Computed values

SOGGA predicts that ordered NbSe$_{0.5}$S$_{0.5}$ (space group #25) ((1,1) superlattice) has a bulk modulus of 181 GPa.